First-principles data

Q: What does r²SCAN, against HSE06's band edges give for Ni_i in ordered CuAlSe1.5S0.5 [C2]?
A: The donor depth below E_c is 1.68 eV and the ionization energy of the deepest defect level, measured from the nearer band edge is 0.78 eV.

Task: estimate the a hydrogen-like model (on r²SCAN+rVV10's band mass) result for Au_i in SnPbTe2 [P4/mmm] (remark: a hydrogen-like estimate).
Answer: donor depth below E_c 0.00 eV and ionization energy of the deepest defect level, measured from the nearer band edge 0.00 eV

Q: What does r²SCAN, against HSE06's band edges give for La on Zr's site in Zr2TiO6 [P42/mnm]?
A: The donor depth below E_c is 3.69 eV, the acceptor ionisation energy (E_A − E_V) is 0.50 eV and the ionization energy of the deepest defect level, measured from the nearer band edge is 0.50 eV.

Task: estimate the r²SCAN, against HSE06's band edges result for interstitial Co in Y3BiO6 [R-3].
Answer: donor depth below E_c 2.23 eV, acceptor ionisation energy (E_A − E_V) 2.17 eV and ionization energy of the deepest defect level, measured from the nearer band edge 1.67 eV

Q: What does a hydrogen-like model (on r²SCAN's band mass) give for H_i in ordered CdSe0.75S0.25 [Pmn21] (remark: a hydrogen-like estimate)?
A: The donor depth below E_c is 0.02 eV and the ionization energy of the deepest defect level, measured from the nearer band edge is 0.02 eV.

Q: What does r²SCAN, against HSE06's band edges give for Sb_Se in ordered AgGaSe1.5S0.5 [C2]?
A: The donor depth below E_c is 1.52 eV, the acceptor ionisation energy (E_A − E_V) is 1.11 eV, the ionization energy of the deepest defect level, measured from the nearer band edge is 0.54 eV, the peak emission energy E_em of the defect is 0.94 eV and the classical carrier capture barrier ΔE_b is 1.29 eV.

Task: estimate the r²SCAN, against HSE06's band edges result for Zn_i in olivine-type Ca2GeO4.
Answer: donor depth below E_c 1.48 eV and ionization energy of the deepest defect level, measured from the nearer band edge 1.48 eV

Q: What does a hydrogen-like model (on r²SCAN's band mass) give for interstitial Na in MgCd3O4 [P-43m] (remark: a hydrogen-like estimate)?
A: The donor depth below E_c is 0.03 eV and the ionization energy of the deepest defect level, measured from the nearer band edge is 0.03 eV.

Task: estimate the a hydrogen-like model (on r²SCAN's band mass) result for P_i in SnCdAg2Te4 [I-42m] (remark: a hydrogen-like estimate).
Answer: donor depth below E_c 0.01 eV and ionization energy of the deepest defect level, measured from the nearer band edge 0.01 eV

Q: What does r²SCAN, against HSE06's band edges give for Fe_i in SnZnCu2Se2S2 [Fmm2]?
A: The donor depth below E_c is 0.08 eV and the ionization energy of the deepest defect level, measured from the nearer band edge is 0.39 eV.

Q: What does r²SCAN, against HSE06's band edges give for interstitial Na in BaSi4O9 [P321]?
A: The donor depth below E_c is 0.71 eV and the ionization energy of the deepest defect level, measured from the nearer band edge is 0.71 eV.

Q: What does a hydrogen-like model (on r²SCAN's band mass) give for Mg_i in zinc-blende GaN [F-43m] (remark: a hydrogen-like estimate)?
A: The donor depth below E_c is 0.03 eV and the ionization energy of the deepest defect level, measured from the nearer band edge is 0.10 eV.